Compound; Space group; Case; Method; Remark; Result
Ce₃Te₄; I4̄3d; -; r2SCAN; -; "density 6.81 g/cm³; energy above competing phases -8 meV/atom; cohesive energy 4.77 eV/atom; states at Fermi level 1.20 per eV per atom"
TlBa₃N; P6₃/mmc; -; PBEsol; -; net moment 0.00 μB per atom
GaZnPtSc; F4̄3m; -; r2SCAN; -; energy of formation -0.74 eV per atom
AuRbTe; Pmma; -; r²SCAN+rVV10; -; "density-of-states mass of the electrons 0.58 mₑ; electron mass in the lightest direction 0.20 mₑ; electron mass in the heaviest direction 0.87 mₑ; electrons' distance to the next band at their edge 1.07 eV; density-of-states mass of the holes 0.75 mₑ; hole mass in the lightest direction 0.54 mₑ"
PdRhBa; Imma; -; r2SCAN; -; "width of the hyperbolic range of photon energy 0.00 eV; chroma C* 4; lightness L* 74; redness a* 4; yellowness b* 2; least plasma energy over polarisations 2.93 eV"
CuHgAlBr6; C2; -; r²SCAN+D4; -; density 4.62 g/cm³
SnIn₂Ca; P4/mmm; wavelength: 499, thickness: 10; r2SCAN; -; "yellowness b* 1; chroma C* 1; share of sunlight that a flat surface absorbs 19 %; transmittance of daylight through a film 10 nm thick 22 %; width of the hyperbolic range of photon energy 0.00 eV; contrast of the reflectance between polarisations at 499 nm 4 points"
AgMoO₆As; P2₁/c; -; r²SCAN with independent particles and HSE06's gap, where absorption reaches 1 per μm; by direct transitions alone, 0.08 eV above the indirect gap; photon energy at which absorption reaches 1 per μm 3.14 eV
SnY₃B; Pm3̄m; -; r2SCAN; -; resistivity at 300 K of a square wire 8 nm wide in r2SCAN 145.1 μΩ cm
GaCsI₄; I4̄; -; PBEsol; -; density 4.52 g/cm³
BaLiH₃; Pm3̄m; carriers: holes; a thermal average over PBEsol's bands (fitted to HSE06's); -; holes' conductivity mass on HSE06's bands 0.391 mₑ
TiNa₂Br₆; P3̄1m; -; r²SCAN+rVV10; -; "density 3.81 g/cm³; energy above competing phases 60 meV/atom; cohesive energy 3.27 eV/atom"
Tl2CaO4; Cmcm; -; r2SCAN; -; "density 8.78 g/cm³; energy above competing phases -1 meV/atom; cohesive energy 4.01 eV/atom"
ThAg2P2; P-3m1; -; DD-r²SCANH with spin-orbit coupling; -; computed band gap 1.45 eV
LiPd2Si; Fm-3m; -; r2SCAN; -; "density 8.00 g/cm³; energy above competing phases -28 meV/atom; cohesive energy 4.29 eV/atom; states at Fermi level 0.38 per eV per atom"
NaSbSCl₂; Cmcm; gap: HSE06, wavelength: 589, thickness: 500; r²SCAN with independent particles and HSE06's gap, where absorption reaches 1 per μm; by direct transitions alone, 0.30 eV above the indirect gap; photon energy at which absorption reaches 1 per μm 3.33 eV